First-principles data

LAK predicts that a neutral Pb vacancy in PbGe7 (P3m1) (32-atom cell) has a D(E) averaged from about 0.4 eV below to about 0.4 eV above E_F of 0.234 states/eV per atom.
r2SCAN+rVV10 predicts that neutral V_{Zn} in Zr2Zn (I4/mmm, No. 139) (simulation box of 27 atoms) has a D(E) averaged from about 0.4 eV below to about 0.4 eV above E_F of 0.883 states/eV per atom.
PBE gives Nb6Si2CN3 (Amm2) a D(E) averaged from about 0.4 eV below to about 0.4 eV above E_F of 0.496 states/eV per atom.
LDA gives Ti2Zr4NbHfSi8 (Pm, No. 6) a D(E) averaged from about 0.4 eV below to about 0.4 eV above E_F of 0.384 states/eV per atom.